When tetragonal calcium tungstate is calculated with r2SCAN, the m<sub>e</sub>* is 3.73 m_0. We ran r²SCAN+D4 on LiAuS in Fddd and found that its m<sub>e</sub>* is 0.22 m_0. We ran r²SCAN+D4 on Mo<sub>2</sub>AsTeSe<sub>3</sub> in P-3m1, #164 and found that its m<sub>e</sub>* is 0.88 m_0. When YP<sub>12</sub>I<sub>3</sub> in P-1, #2 is calculated with r²SCAN+rVV10, the m<sub>e</sub>* is 0.35 m_0. When CsGeI2Br in Pm is calculated with r²SCAN+rVV10, the m<sub>e</sub>* is 0.17 m_0. We ran r2SCAN on GaSnSbO<sub>6</sub> in Cm, #8 and found that its m<sub>e</sub>* is 0.29 m_0. We ran r²SCAN+rVV10 on NaSnN in P6<sub>3</sub>mc, #186 and found that its m<sub>e</sub>* is 0.23 m_0. We ran r2SCAN on K<sub>2</sub>RhInH<sub>6</sub> in Fm-3m, #225 and found that its m<sub>e</sub>* is 0.26 m_0.